Within r2SCAN+rVV10, HfCl4 adsorbed on a full inhibitor layer of butanal (bound by butanal → C4H7O* + H*; 3.8 per nm²) on clean C54-TiSi2(001) surface (1.57 nm² cell) (remark: not checked against measurements; the inhibitors move aside, over an unknown barrier; the slab has a lower form) is found to have a molecular adsorption energy (negative if bound) of -1.66 eV.